Computed values

diffusion of Mn along the Cu(111)–α-Al₂O₃(0001) coincidence boundary, Al₂O₃ being Al-terminated, matched at 13:4 surface cells, rotated by 13.9°, Al2O3 strained by -4.2% and -4.2% | r2SCAN (remark: this method missed its lab check; an idealized interface; the cell's two interfaces act on each other across the thin layer) | migration barrier of the pair of substitutional Mn and a vacancy on Cu sites (along [-101]) 1.60 eV | migration barrier of the pair of substitutional Mn and a vacancy on Cu sites (along [1-21]) 1.60 eV | migration barrier of the Mn interstitial or interstitialcy (along [-101]) 1.23 eV | migration barrier of the Mn interstitial or interstitialcy (along [1-21]) 1.23 eV